## hydrogen-covered 4H-SiC(0001̄), neutral B atom on C's site, 0.98 nm² simulation cell
r2SCAN+rVV10 results
avg. B-host bond length (top atomic layer): 1.99 Å
bond length averaged over all bonds from a third-atomic-layer B atom to the host lattice: 1.96 Å
mean length of the B atom's bonds to the host (in the fifth atomic layer): 1.94 Å
mean length of the B atom's bonds to the host (in the top atomic layer, without that site's H): 1.91 Å